Calculated properties

[r2SCAN+U] Fe₂TeO₆ [Pbcn]: ΔHf = -1.49 eV per atom
[an optimally tuned hybrid with spin-orbit coupling] cubic spinel ZnIn₂O₄: computed bandgap = 3.50 eV